formula	space group	system	method	result
PtIrNi2Si4	Pm, #6	-	DFT-PBEsol	density of states within about 0.2 eV of the Fermi energy 0.244 states/eV per atom
Ni2Zn2SbAs	P4mm	-	DFT-PBE	density of states within about 0.2 eV of the Fermi energy 0.409 states/eV per atom
Ag3ScF2Cl4	I4/mmm, #139	-	PET-MAD-S 1.6 (machine-learned potential)	wavenumber of the lowest-lying optical phonon at the Brillouin zone centre (negative if imaginary) -49.38 cm^-1
CoCuAl3	P3m1, #156	-	DFT-PBE	density of states within about 0.2 eV of the Fermi energy 0.281 states/eV per atom
Li2TiWF12	R-3m, #166	-	PBE+D3(BJ)	cell volume per atom 15.9 Å³ per atom
Pb2HfTiO6	Imm2	-	hybrid DFT (HSE06)	calculated Eg^dir 4.245 eV
α-Sn	Fd-3m	-	PBE+D3(BJ)+SOC	density of states within about 0.2 eV of the Fermi energy 0.065 states/eV per atom
CoCu	P63/mmc, #194	+1% (0001) biaxial strain	revTPSS	density of states within about 0.2 eV of the Fermi energy 0.736 states/eV per atom; avg. Fermi velocity vF 4.005 10⁵ m/s; spin polarization P close to the Fermi level -56.56 %; largest on-site spin moment 1.620 Bohr magnetons